Computed values

CuCdGe3As5 (Cc, #9) / r2SCAN+rVV10 / net magnetization 0.00 μ_B/atom
Zr3NbN4 (Pm-3m) / DFT-r2SCAN / net magnetization 0.00 μ_B/atom